Calculated properties

| formula | symmetry | case | functional | V/N [Å³ per atom] |
|---|---|---|---|---|
| triclinic CuCdHgAs2O8 | P1 | - | DFT-r2SCAN | 13.9 |
| tetragonal LaFe2Ge2 | I4/mmm | uniaxial [100] strain of +1.6% | MACE-MPA-0 (machine-learned potential) | 17.9 |